First-principles data

Li$_{2}$MgSnS$_{4}$ [Pc, monoclinic] by WC => calculated lowest direct bandgap 2.480 eV
TaNb2Ru8Co [Cm], -1.5% biaxial strain in the (001) plane by r2SCAN meta-GGA => longest Ru bond length in the first coordination shell 2.788 angstrom, ε$_{zz}$ (z normal to the (001) plane) 1.036 %